formula, space group, theory, result
AgZnGaSe3, Cm, DFT-HSE06, lowest zone-center optical phonon frequency (negative if imaginary) 39.47 cm-1
Ta2SiP3, P-4m2, WC, "near-Fermi-level density of states (DOS, window half-width ≈ 0.2 eV) 0.258 states/eV per atom"